Calculated properties

Crystal	Space group	Method	Relative coherence contribution to the lattice thermal conductivity at room temperature (HSE06) [%]	Ratio of κ_L along the most conductive direction to that along the least conductive at room temperature (Boltzmann transport, HSE06)	HSE06 Boltzmann-transport lattice thermal conductivity κ_l along the poorest-conducting direction at room temperature [W/m-K]	Average frequency-normalised phonon broadening at room temperature at the HSE06 level [%]	Mean phonon thermal conductivity at room temperature from Boltzmann transport with the HSE06 hybrid functional [W/m-K]
NaGe3P3	Pmc21	Boltzmann equation in the hybrid HSE06	2.58	12.69	0.69	1.3	3.78